With HSE06 on r2SCAN geometries, we obtain for tungsten replacing silicon at the carbon-core 90° Shockley partial basal dislocation in SiC (P63mc, no. 186) (4H polytype, Burgers vector 1/3⟨1-100⟩, line along ⟨11-20⟩, glide plane (0001), core structure: glide set, with the single-period reconstruction, one defect per 12.3 Å of line) (remark: the same calculation in r2SCAN missed its lab check in Si; the clean core has a lower form, which was corrected for) a defect–dislocation interaction energy at EF = Eg/2 above the VBM, attraction counted as positive, charge 0 at the core and +1 in bulk of 2.46 eV, a binding energy to the dislocation in charge state +2 (positive = attractive) of 1.47 eV, a binding energy to the dislocation in charge state +1 (positive = attractive) of 1.67 eV and a binding energy to the dislocation in charge state 0 (positive = attractive) of 2.59 eV.

Calculations on interstitial Re diffusion in TiAlN2 (I41/amd, no. 141) (alloy with ordered site occupancies) with r²SCAN (remark: not checked against measurements) yield a 3D migration barrier of 1.72 eV and a formation energy of the highest transition state for Re migration, referenced to bulk Re of 13.04 eV.

Calculations on a surface O atom (bonded to 2 H and 2 La; donating 2 H bonds to O; 0.3 Å above the adsorbate-free surface's top heavy atom) beside intact adsorbed hexafluoroacetylacetone (enol) on hydroxylated (0001) surface of hexagonal La2O3 with 10.0 OH groups per nm² (coverage = 0.83/nm2) with r2SCAN+rVV10 (remark: one of several forms of this termination; the surface is metastable, as it has a lower form; a bond of the surface opens) yield a smallest bond length d(O–H) of 0.97 angstrom, a maximum O–H bond length of 1.00 angstrom, a smallest bond length d(O–La) of 2.57 angstrom, a maximum O–La bond length of 3.05 angstrom and a shortest donated H···O hydrogen-bond length of 1.66 angstrom.

Calculations on an O atom (neighbours Ga at 1.89 Å (which has 4 O), Ga at 1.92 Å (4 O), In at 2.25 Å (5 O), In at 2.53 Å (5 O); 2.51 Å from the defect) at an O vacancy (charge +2; the missing O was bonded to 1 In and 3 Ga; nearest metals In at 2.0 Å, Ga at 2.2 Å, Ga at 2.4 Å, Ga at 2.8 Å and Ga at 3.3 Å) in indium gallium oxide (amorphous, 1 In per 5 Ga) with r2SCAN with half a core hole (remark: such values missed their lab check; a learned potential made the glass; includes a lasting rearrangement of the glass) yield a change in oxygen K-edge X-ray absorption onset energy from that of the same atom without the defect of 0.20 eV and a change in oxygen K-edge X-ray absorption centroid energy from that of the same atom without the defect of -0.28 eV.

Calculations on Ir replacing Sc (Ir_Sc) in bixbyite Sc2O3 (substitutional site 8a, coordination number 6 with O ligands, mean bond length at the site 2.12 Å) with r²SCAN yield an iridium Bader net charge at a total defect charge of +3 of 2.30 e, an iridium Bader net charge at a total defect charge of +2 of 2.06 e, an iridium Bader net charge at a total defect charge of +1 of 1.76 e, an iridium Bader net charge at a total defect charge of 0 of 1.40 e, an iridium Bader net charge at a total defect charge of -3 of 0.04 e and an iridium Bader net charge at a total defect charge of -4 of -0.37 e.

With r²SCAN, we obtain for a regular O atom near the interface of SiO2 on 4H-SiC(1-100) (1.2 Å into the amorphous SiO2 from interface 2, total charge +1, reaction: H in a bond of the channel → H on the interface's O) (remark: one path at one site in one model; the bonds that change differ from those named; not checked against measurements) an activation barrier in the forward direction of 0.87 eV, a reverse barrier of 1.95 eV and a reaction energy of -1.08 eV.

With r2SCAN on r2SCAN+rVV10 geometries, we obtain for a C atom (in CH4Al; bonded to 3 H and Al) of reacted AlHMe2 (split into CH4AlCl (with Cl from the slab, on Cl) and CH3 (on Si)) on dimerized Si(100) (2×1) with a monolayer of Cl, one on each dimer atom (coverage = 0.85/nm2) (remark: other products may be lower) a ground-state partial charge on C from Bader analysis of -0.70 e, a Bader charge on C in the core-hole state, including the charge of the hole of -1.33 e and a core-hole-induced increase in the adsorbate's Bader electron count (overestimates CT) of 0.16.

With DD-PBE0 on HSE06 geometries, we obtain for an As–Sc defect pair (As_N–Sc_Ga) in wurtzite GaN (P63mc, no. 186) (charge +2, spin 1, about Cs symmetry, nucleus: Ga with 4 N at 1.95 to 1.96 Å, 3.51 Å from the atom with the most spin) a ⁶⁹Ga nuclear quadrupole coupling eQV_zz/h of -2.50 MHz and a Voronoi spin population of the atom of -0.001 electrons.

With rev-vdW-DF2, we obtain for AlH3(N(CH3)3) adsorbed on Al-terminated θ-CuAl2(001) precovered with 1.1 hfac per nm² (1.83 nm² cell, hfac: hexafluoroacetylacetonate) an adsorbate net charge from Bader charge analysis of -0.55 e, a work function change upon adsorption, ΔΦ of -0.74 eV and a highest harmonic wavenumber of the adsorbate of 3054 cm^-1.

Calculations on splitting of chemisorbed CHCHCH into adsorbed CHCHC and a hydrogen adatom on Al-terminated NiAl(100) with optB88-vdW//rev-vdW-DF2 (remark: not checked against measurements) yield a reaction energy with each species adsorbed separately of 0.99 eV.

With HISS, we obtain for O on N's site next to interstitial O in β-Si3N4 (P63/m) (on the N site with 3 Si neighbours at a mean 1.74 Å, net spin 1 μB at charge -2 and 0 μB at charge -3) (remark: one charge is never the lowest (negative U); such values missed their lab check) a reorganization energy in charge state -2, from the optimized geometry of charge state -3 of 2.06 eV and a reorganization energy in charge state -3, from the optimized geometry of charge state -2 of 1.97 eV.

With HSE06 on r2SCAN geometries, we obtain for an O atom (bonded to 1 In, 1 Ga and 1 Zn; 3.30 Å from the defect) at an O vacancy holding one H (charge -1; as H on metal; the missing O was bonded to 2 In and 2 Zn; nearest metals Zn at 1.8 Å, Zn at 1.9 Å, In at 2.4 Å, In at 3.1 Å and Zn at 3.5 Å) in amorphous oxide with a metal composition of In:Ga:Zn = 2:1:3 (remark: such values missed their lab check; a learned potential made the glass; the structure isn't a minimum in HSE06; it may ionize in a larger cell; metals trap two of the electrons, and in HSE06 such forms are almost never as stable as charge +1) a NQCC C_Q for ¹⁷O of 3.17 MHz.

Calculations on Zn(C2H5)2* → Zn(C2H5)* + C2H5* on Ni(111) with harmonic transition-state theory on optB88-vdW//rev-vdW-DF2 (remark: the same calculation in rev-vdW-DF2 missed its lab check on barriers; it probably has a faster way to split; no saddle, as the path falls straight to the products) yield a log10(kf/s⁻¹) at 200 °C of 11.3, a log10(kf/s⁻¹) at 300 °C of 11.4, a log10(kf/s⁻¹) at 400 °C of 11.5, a common logarithm of the rate constant of the back reaction in s⁻¹ per site, at 300 °C and unit coverages of 4.1 and a log10 of the reaction probability per incident gas molecule at 300 °C of 0.0.

With r2SCAN+rVV10, we obtain for a 5-layer stack of InSe in AbbA BccB CaaC BccB AbbA stacking (stacking order: bottom → top, anions: uppercase) an interlayer distance between the facing atomic planes of layers 1 and 2 from the bottom of 3.124 angstrom, an interlayer distance between the facing atomic planes of layers 2 and 3 from the bottom of 3.114 angstrom, an interlayer distance between the facing atomic planes of layers 3 and 4 from the bottom of 3.114 angstrom and an interlayer distance between the facing atomic planes of layers 4 and 5 from the bottom of 3.124 angstrom.

Calculations on a single N adatom on Os(0001) with transition-state theory on r2SCAN+rVV10 (remark: this method missed its lab check on barriers) yield a surface-diffusion hop rate per path, lowest-barrier direction, 25 °C of 4.4e-05 s⁻¹, a surface-diffusion hop rate per path, lowest-barrier direction, 100 °C of 0.14 s⁻¹, a surface-diffusion hop rate per path, lowest-barrier direction, 250 °C of 1400 s⁻¹ and a surface-diffusion hop rate per path, lowest-barrier direction, 400 °C of 230000 s⁻¹.

With optB88-vdW//rev-vdW-DF2, we obtain for the reaction Mo((CH3)3CN)2(N(CH3)2)2* → Mo((CH3)3CN)2(N(CH3)2)* + N(CH3)2* on Si-terminated tetragonal MoSi2(112) precovered with 19.4 Mo per nm² (slab cell with a surface area of 1.65 nm²) (remark: the same calculation in rev-vdW-DF2 missed its lab check on clean surfaces' barriers; an adsorbed state may be short-lived; no saddle, as the path falls straight to the products; the top lies below the separated reactants or products) a maximum energy along the proposed reaction path, relative to the adsorbed reactant of -0.03 eV.

With optB86b-vdW on r2SCAN geometries, we obtain for Sb replacing W (Sb_W) in WC (P-6m2, no. 187) (element-rich limits at μi = μi(pure element) or where a vacancy formation energy reaches zero, other compounds neglected) (remark: not checked against measurements) a defect formation energy of dissolved Sb, W-rich chemical potentials, bulk Sb reference of 6.30 eV and a defect formation energy of dissolved Sb, C-rich chemical potentials, bulk Sb reference of 5.81 eV.

With r²SCAN, we obtain for a Ge–O defect pair (Ge_Y–O_i) in cubic Y2O3 (q = +2, point group C1) an O–O bond length at the defect of 1.434 angstrom and a net integrated spin magnetization of 1 Bohr magnetons.

With PBEsol + defect scattering theory, we obtain for a C–vacancy defect pair (C_i–V_Ru) in Ru2Si (Pnma, no. 62) (Ru vacancy (4c, nearest neighbour Si at 2.45 Å)) (remark: not checked against measurements) an orientationally averaged specific residual resistivity (dilute limit) of 44.9 μΩ cm per at.%.

With r2SCAN+rVV10, we obtain for P21/c HfO2 co-doped with 6.25% Y and 3.12% Ce on the cation sublattice, charge-compensated by vacancies on 1.56% of O sites (σ = 0, single SQS configuration, Hf29Y2CeO63) a mean Born charge of yttrium of 3.93 e, a mean Born charge of hafnium of 5.12 e, a mean Born charge of cerium of 5.36 e and a mean Born charge of oxygen of -2.57 e.

Calculations on O trapped at a vacancy of B in NbB2 (P6/mmm) with RPBE on rescaled r2SCAN geometries (remark: not checked against measurements; the real crystal is probably full of vacancies, unlike this ideal one) yield a log10 of the vacancy-to-host-atom ratio at which half of the oxygen is trapped at 100 °C of -15.4, a log10 of the vacancy-to-host-atom ratio at which half of the oxygen is trapped at 400 °C of -9.0 and a log10 of the vacancy-to-host-atom ratio at which half of the oxygen is trapped at 800 °C of -6.0.

Calculations on a Ga atom (with a share of the trapped electrons; neighbours O at 1.88, 1.90 and 1.95 Å; nearest metal In at 2.70 Å; 4.09 Å from the defect) at interstitial H (charge -1; as a hydroxyl; nearest metals Ga at 2.3 Å, Ga at 2.5 Å, In at 2.6 Å, Ga at 2.6 Å and In at 2.9 Å) in amorphous In-Ga oxide (In:Ga = 1:1) with LAK ΔSCF on r2SCAN geometries (remark: not checked against measurements; a learned potential made the glass; metals trap two of the electrons, and in HSE06 such forms are almost never as stable as charge +1; includes a lasting rearrangement of the glass; without the cell's charged background, about 0.2 eV higher per unit of positive charge) yield a Ga 2p core-level binding energy shift relative to the Ga average in the defect-free film of -0.23 eV.

Calculations on a lone Y ad-atom on Al(111) with transition-state theory on PBEsol with r2SCAN+rVV10's prefactor (remark: the same calculation in r2SCAN+rVV10 missed its lab check on barriers) yield a surface-diffusion hop rate per path, lowest-barrier direction, 25 °C of 4.4e+09 s⁻¹, a surface-diffusion hop rate per path, lowest-barrier direction, 100 °C of 1.4e+10 s⁻¹ and a surface-diffusion hop rate per path, lowest-barrier direction, 250 °C of 5.6e+10 s⁻¹.

Calculations on an O atom (bonded to 2 Si at 1.61 to 1.62 Å with an angle of 142°; 2.9 Å from the defect's centre; 2.4 Å into the amorphous SiO2 from the interface) at an O vacancy with added Cl (charge +1; 0.4 Å into the amorphous SiO2 from the interface) in a stack of amorphous SiO2 on amorphous InGaZnO4 (model 2) with r2SCAN ΔSCF on HSE06 geometries (remark: atoms' shifts narrowly missed their lab check; one small model of the interface; includes a wider rearrangement of the stack) yield an O 1s core-level shift relative to the same atom in the defect-free structure of -0.49 eV.